Within PBEsol on r²SCAN geometries, N on O's site (1.2 Å outside the electrode's outer plane; nearest its centre are N at 0.0 Å, Al at 1.8 Å and W at 2.0 Å) in a stack of amorphous Al2O3 between W(110) electrodes with 6.2 more O per nm² (remark: atoms' shifts narrowly missed their lab check; one small model of the interface; the stack has a lower, rebuilt form) is found to have an initial-state Al 2p binding-energy shift caused by the defect (one atom 3.7 Å from the defect's centre) of -0.06 eV.
Within PBEsol on HSE06 geometries, an O vacancy (charge 0; 3.5 Å into the amorphous Al2O3 from the interface; nearest its centre are Al at 1.5 Å, Al at 1.7 Å and Al at 2.3 Å) in a stack of Al₂O₃ on (001) germanium (remark: atoms' shifts narrowly missed their lab check; one small model of the interface) is found to have an initial-state Al 2p binding-energy shift caused by the defect (one atom 1.5 Å from the defect's centre) of 0.00 eV, an initial-state Al 2p binding-energy shift caused by the defect (one atom 1.7 Å from the defect's centre) of 0.33 eV, an initial-state Al 2p binding-energy shift caused by the defect (one atom 2.3 Å from the defect's centre) of -0.14 eV, an initial-state O 1s binding-energy shift caused by the defect (one atom 2.5 Å from the defect's centre, the lower in value of 2 sorts there) of 0.38 eV, an initial-state O 1s binding-energy shift caused by the defect (one atom 2.5 Å from the defect's centre, the higher in value of 2 sorts there) of 0.57 eV and an initial-state O 1s binding-energy shift caused by the defect (one atom 2.6 Å from the defect's centre) of 0.16 eV.